First-principles data

Q: What does r2SCAN+rVV10 give for Si₀.₈₄Al₀.₁Mg₀.₀₆O₁.₈₉ glass (remark: a learned potential made the glass)?
A: The mass density is 2.291 g/cc, the tensile modulus is 70.2 GPa, the average coordination number of the cations is 4.03, the average nearest-neighbor bond length is 1.658 Å and the energy of formation is -2.97 eV atom⁻¹.

Q: What does r2SCAN with HSE06's shift give for silicon barium oxynitride glass (Si₀.₆₅Ba₀.₃₅O₀.₅₉₈N₀.₇₀₂) (remark: a learned potential made the glass)?
A: The computed Tauc-plot optical bandgap is 4.01 eV and the RI at 633 nm is 1.883.

Q: What does r2SCAN with HSE06's shift give for amorphous Ge39Sb19Te22Se20 (remark: a learned potential made the glass; this method failed a lab check: Tauc gap, between like materials)?
A: The computed Tauc-plot optical bandgap is 0.450 eV.

Task: estimate the r2SCAN+rVV10 result for Ta₀.₈₉Ba₀.₀₆Nb₀.₀₅O₂.₄₁ glass (remark: a learned potential made the glass).
Answer: mass density 7.290 g/cc, tensile modulus 86.1 GPa, average coordination number of the cations 5.91, average nearest-neighbor bond length 2.050 Å and energy of formation -3.04 eV atom⁻¹

Task: estimate the r²SCAN result for Ta₀.₅₅Si₀.₃₈Al₀.₀₇O₂.₂₄ glass (remark: a learned potential made the glass).
Answer: static dielectric constant 9.10

Task: estimate the r²SCAN result for Se₀.₄₆Ge₀.₃₄Te₀.₂ glass (remark: a learned potential made the glass).
Answer: static dielectric constant 11.3

Task: estimate the r²SCAN result for ZnSnOx glass (Zn:Sn = 69:31) (remark: a learned potential made the glass).
Answer: static dielectric constant 13.0

Q: What does r²SCAN give for Sn₀.₄₃Zn₀.₃₅Mg₀.₂₂O₁.₄₃ glass (remark: a learned potential made the glass)?
A: The static dielectric constant is 14.1.